First-principles data

Q: What does r2SCAN+rVV10 give for a free-standing (110) slab of nonpolar orthorhombic (Pbcn) HfO2 with 4 cation layers (indexed with a = 4.9 Å, b = 5.7 Å, c = 5.2 Å, coverage of 2 H2O per 39 Å² on each surface) (remark: the same calculation in HSE06 missed its lab check; sensitive to the arrangement of H; the k-mesh can miss a band edge)?
A: The ionisation energy I from bulk Ev (mean of top and bottom faces) is 7.39 eV.

Task: estimate the HSE06 on r2SCAN geometries result for an O vacancy holding one H (charge 0; as H on metal; the missing O was bonded to 3 Ga; nearest metals Ga at 1.7 Å, Ga at 1.8 Å, Ga at 1.9 Å, Ga at 3.3 Å and Ga at 3.3 Å) in Ga2O3 in the amorphous phase (remark: not checked against measurements; a learned potential made the glass; this form is never the stable one in HSE06).
Answer: In, Ga and H hyperfine-induced ESR width (SD of the full spectrum about its centre) 117.7 mT, square root of the second central moment of the full EPR spectrum due to In, Ga and H hyperfine interactions without the nucleus contributing most 26.6 mT and PR_spin (fraction of cell, ≈180 atoms) 0.031